crystal; space group; case; functional; remark; shortest As–O separation, defect charge +7 [Å]; arsenic displacement from the lattice site in the +7 charge state [Å]; shortest As–O separation, defect charge +5 [Å]; arsenic displacement from the lattice site in the +5 charge state [Å]; shortest As–O separation, defect charge +4 [Å]; arsenic displacement from the lattice site in the +4 charge state [Å]
PbZrO3; Pbam; As substitutional on O (As_O), on the 4e site with 2 Zr + 2 Pb neighbours at a mean 2.33 Å; hybrid DFT (HSE06); this charge state isn't settled; 1.75; 1.77; 1.73; 1.61; 1.78; 2.01